With rev-vdW-DF2, we obtain for adsorbed Al(CH3)2 on the Al-terminated (001) surface of θ-CuAl2 with a hexafluoroacetylacetonate (hfac) precoverage of 2.2 per nm² (1.83 nm² cell, hfac: hexafluoroacetylacetonate) (remark: the layer rearranges into a lower form than its reference; the layer has a lower arrangement that the search missed; the search may have missed a lower arrangement of the layer) a shortest adsorbate-to-substrate Al–Cu bond distance of 2.52 Å, a shortest adsorbate-surface Al-Al bond length of 2.62 Å, a shortest adsorbate-to-substrate C–Al bond distance of 2.19 Å, a maximum Al-C bond length within the adsorbate of 2.10 Å and a maximum C-H bond length within the adsorbate of 1.11 Å.